Simulation summary

compound, case, functional, remark, "activation energy of the reaction from the adsorbed state, from the local Arrhenius slope at 250 °C [eV]", "log k (base 10, k in s⁻¹) for the surface reaction from the adsorbed state at 250 °C", log10 of the backward rate constant (s⁻¹) at 250 °C, activation energy from the local Arrhenius slope for gaseous product desorption at 250 °C [eV], "250 °C desorption rate constant of the gaseous product, as log10(k/s⁻¹)", log10 of the reaction probability per surface collision at 250 °C
amorphous SiO2 with 4.1 OH per 100 Å² of surface, "reaction O-H* + Ru(acac)2(CO)2 → O-Ru(acac)(CO)2* + Hacac (Ru(acac)2(CO)2 = bis(acetylacetonato)dicarbonylruthenium) at a full inhibitor layer of bis(dimethylamino)dimethylsilane (bound by SiMe2(NMe2)2 + H* → SiC4H12N* + C2H7N; 2.1 per nm²), less one molecule per cell,, 10 Pa gas pressure, 1.45 nm² cell", transition-state theory on optB88-vdW//r²SCAN+rVV10, not checked against measurements; one patch of a glass that a learned potential made; the reference layer relaxed to a lower form; the slab has a lower form; with estimated vibrations, 1.83, -6.0, 7.2, 0.99, 9.4, -11.0